Simulation summary

Calculations on a Kᵢ center in orthorhombic hafnium oxide in Pca2₁, No. 29 with hybrid DFT (HSE06) (remark: the carriers may be the host's own; a lower state may be missing; a further charge may be stable; this method missed its lab check) yield an upper limit of the stable charge-state range of 1 e and a lowest thermodynamically stable charge state of 0.00 e.
With hybrid DFT (HSE06), we obtain for a Liᵢ center in tetragonal zirconia in P4₂/nmc, No. 137 (remark: a lower state may be missing; a further charge may be stable; this method missed its lab check) an upper limit of the stable charge-state range of 1 e and a lowest thermodynamically stable charge state of 0.00 e.
Calculations on a Sn_{Ti} center in rhombohedral PZT 50/50 in R3m, No. 160 with r2SCAN with HSE06 band edges yield an upper limit of the stable charge-state range of 1 e and a lowest thermodynamically stable charge state of 0.00 e.
Calculations on interstitial Mn in alpha-Si3N4 in P31c with hybrid DFT (HSE06) (remark: a lower state may be missing; this method missed its lab check) yield an upper limit of the stable charge-state range of 2 e and a lowest thermodynamically stable charge state of -4 e.
With r2SCAN+rVV10 with HSE06 band edges, we obtain for a Zn_{W} center in 2H-tungsten disulfide an upper limit of the stable charge-state range of 0.00 e.
Calculations on a Hf_{Y} center in monoclinic YAl₃N₄ in Cm, No. 8 (an ordered alloy) with r2SCAN with HSE06 band edges (remark: a further charge may be stable; this method missed its lab check) yield an upper limit of the stable charge-state range of 1 e and a lowest thermodynamically stable charge state of 0.00 e.
Calculations on a C_{Mg} center in cubic magnesium oxide in Fm3̄m, No. 225 with r2SCAN with HSE06 band edges (remark: a further charge may be stable) yield an upper limit of the stable charge-state range of 2 e and a lowest thermodynamically stable charge state of -2 e.
Calculations on a Ru_{Ta} center in LiNbO3-type lithium tantalate with hybrid DFT (HSE06) (remark: a further charge may be stable) yield an upper limit of the stable charge-state range of 3 e and a lowest thermodynamically stable charge state of -3 e.